compound & space group & system & method & calculated bandgap [eV] & observed \\
\hline
monoclinic LiBaGaP₂(100) slab & No. 12 & 21.6 Å thin film & HSE12 & 1.46 & - \\
tetragonal BaAu₂(110) slab & No. 141 & 6.3 Å thin film & DFT (r2SCAN) & 0.00 & - \\
tetragonal RuCuPt₃Al₂ & No. 107 & - & r²SCAN+SOC & 0.00 & - \\
hexagonal ScSn₃ & No. 194 & - & hybrid DFT (HSE06) & 0.00 & - \\
Ag5Se & P-62m & - & hybrid DFT (HSE06) & 0.00 & - \\
monoclinic CoNiPtSi₃ & No. 6 & - & DFT (r2SCAN) & 0.00 & - \\
CaSn₄Se₆ & - & (100)-oriented film, approximately 9 Å thick, indexed in the ordered unit cell, with Te on the outermost Se sites & HSEsol & 0.00 & - \\
tetragonal niobium tetratelluride(100) slab & No. 124 & 19.5 Å thin film & r²SCAN+SOC & 0.00 & bulk NbTe4 (P4/mcc): band gap 0 eV (metallic, no gap) \\
Cd2HgTe3 & Cc & - & hybrid DFT (HSE06) & 0.95 & - \\
hexagonal BaCuSi & No. 187 & - & hybrid DFT (HSE06) & 0.00 & - \\
trigonal MgCd₂Se₃(10-10) slab & No. 164 & 10.3 Å thin film & HSEsol & 1.07 & - \\
monoclinic RhNbO₄(010) slab & No. 13 & 11.4 Å thin film & hybrid DFT (HSE06) & 2.33 & - \\
monoclinic TiTa₅ & No. 11 & - & hybrid DFT (HSE06) & 0.00 & - \\
ScPdSi & - & (11-20)-oriented film, approximately 11 Å thick, indexed in the ordered unit cell, with Ni on the outermost Pd sites & hybrid DFT (HSE06) & 0.00 & - \\
trigonal LaAu₂ZnGa₂ & No. 164 & - & r²SCAN+SOC & 0.00 & - \\
Nb3CN2 & P21 & - & hybrid DFT (HSE06) & 0.00 & - \\